Simulation summary

With r2SCAN meta-GGA, we obtain for In2Al5P3As4 (R3m) a V/N of 23.3 A^3/atom.